First-principles data

imidazole adsorbed on Mo(110), with half a layer of O in threefold hollows (2×1), molecular adsorption, coverage 0.89 nm⁻²
functional: rev-vdW-DF2
remark: at best metastable, as a reacted form is lower in r2SCAN+rVV10
shortest bond length between an N atom of the adsorbate and an Mo atom of the surface: 2.30 Å

surface-bound CH3NH on (001)-oriented, Mo/N-terminated beta-phase Mo2N
functional: rev-vdW-DF2
closest N(ads)–Mo(surf) contact: 2.21 Å
largest C-H bond length inside the adsorbate: 1.11 Å
adsorbate C–N bond length: 1.47 Å
adsorbate N–H bond length: 1.03 Å

NH2 adsorbed on a freestanding MoS2 monolayer with one S vacancy per 16 top-layer S sites, molecular adsorption, coverage 0.72 nm⁻²
functional: r2SCAN+rVV10
shortest bond length between an N atom of the adsorbate and an Mo atom of the surface: 2.18 Å
shortest H···S hydrogen-bond distance (adsorbate N-H donor): 2.67 Å
largest change in N-H bond length on adsorption: -0.008 Å